DFT results

| compound | space group | expt. | theory | shear sound speed (polycrystalline) [km/s] | Debye temperature from elastic constants [K] |
|---|---|---|---|---|---|
| GaAl2As3 | P3m1 | - | DFT (PBEsol) | 3.101 | 361.6 |
| NaCl-type CdTe | - | CdTe (cubic, F-43m): Debye temperature = 160 K; CdTe (zincblende, F-43m): transverse speed of sound = 1.7 km/s (300 K) | DFT-LDA | 1.791 | 201.6 |